First-principles data

## hexagonal Mo₅W₂C₇ (space group P-6m2)
r²SCAN results
lattice constant a: 2.911 Å
lattice constant c: 19.77 Å

## PdHg (space group P213), (001) surface, 13.0 Å film
GGA-PBEsol results
density of states within about 0.2 eV of the Fermi level: 0.320 states/eV per atom

## trigonal SrGeTeO₆(11-20) (space group P312), film 7.6 angstroms in thickness
DFT-LDA results
ionization potential: 7.0 eV

## orthorhombic Zn₂HgCdTe₄ (space group Amm2), neutral vacant Cd site (Va_Cd), supercell of 32 atoms
DD-RSH-CAM results
remark: doubtful: a hybrid seldom loses a moment, so this one has probably kept a false state from its start
calculated widest gap near the Fermi level: 1.087 eV
calculated gap between filled and empty levels: 0.000 eV
net spin moment of the cell: 0.000 μB
largest spin moment on one atom: 0.000 μB

## monoclinic Ge₂Si (space group P2/m)
HSE12s results
calculated smallest direct gap: 1.069 eV

## tetragonal Au₄Nb(101) (space group I4/m), film 10.5 angstroms in thickness
GGA-PBEsol results
density of states within about 0.2 eV of the Fermi level: 0.663 states/eV per atom

## orthorhombic VZnO₃ (space group Cmcm)
GGA-PBEsol results
lowest optical phonon at the zone centre (negative if imaginary): 80.25 cm⁻¹

## GaInSSe, Pb dopant on a Ga site (Pb_Ga) in a sheet, 1 of 9 replaced
SOGGA results
remark: doubtful
work function: 5.1 eV